LDA run on perovskite CaTiO3, (001) film at +1% biaxial strain, space group P21, pseudocubic axes a ≤ b, single domain at 0 K and fixed strain (remark: the same calculation in r2SCAN+rVV10 missed its lab check; a very soft mode makes the permittivity uncertain normal to the film; functionals disagree on how polar it is; the cell is polar, so this may be a frozen ferroelectric's response; its symmetry isn't settled; r2SCAN+rVV10 overestimates undoped CaTiO3's permittivity) finished: lowest principal value of the static dielectric constant κ = 124, intermediate principal component of the diagonalized static dielectric tensor = 1770, lower bound on the highest principal static permittivity = 2500
LDA run on rutile TiO2, (101) film clamped to the lattice of RhO2, space group P21/c, the ideal rutile cell's axes, single domain at 0 K and fixed strain (remark: the same calculation in r2SCAN+rVV10 missed its lab check; functionals disagree over twofold along one direction; undoped rutile TiO2 comes out much too soft) finished: lowest principal value of the static dielectric constant κ = 124, intermediate principal component of the diagonalized static dielectric tensor = 165, largest principal static dielectric constant = 253
r²SCAN+rVV10 with PBEsol's Born charges and ε∞ run on rutile TiO2 supercell (16 formula units) containing 1 oxygen vacancy and 2 Al substituting for Ti, (101) film commensurately strained to a MoO2 substrate, minimum-energy configuration among those examined, P1, ideal rutile crystal axes, single domain, 0 K, all strains held constant (remark: this method missed its lab check; the rutile cell can't hold a distortion that may lower it; for one orientation of the dopants; the cell is polar, so this may be a frozen ferroelectric's response; undoped rutile TiO2 comes out much too soft) finished: lowest principal value of the static dielectric constant κ = 29.1, intermediate principal component of the diagonalized static dielectric tensor = 107, largest principal static dielectric constant = 237
r²SCAN+rVV10 with PBEsol's Born charges and ε∞ run on rutile TiO2 supercell (16 formula units) containing 1 oxygen vacancy and 2 Al substituting for Ti, configuration: lowest energy found, film: (110) pseudomorphic on IrO2, space group: Cm, axes: ideal rutile with a ≤ b, single domain, 0 K, fixed strain (remark: this method missed its lab check; the rutile cell can't hold a distortion that may lower it; for one orientation of the dopants; the cell is polar, so this may be a frozen ferroelectric's response; undoped rutile TiO2 comes out much too soft) finished: lowest principal value of the static dielectric constant κ = 49.3, intermediate principal component of the diagonalized static dielectric tensor = 79.9, largest principal static dielectric constant = 105